First-principles data

## amorphous HfO$_2$ surface bearing 6.7 OH groups per nm², H2O adsorbed on a full inhibitor layer of isopropanol (bound by iPrOH + OH* → C3H7O* + H2O; 5.0 per nm²), 1.19 nm² of surface per supercell
r2SCAN+rVV10 results
remark: one patch of a glass that a learned potential made
shortest distance from the molecule's O to the surface's Hf: 2.31 Å
shortest distance from the molecule's H to the surface's O: 1.83 Å
net Bader charge of the adsorbed molecule: 0.01 e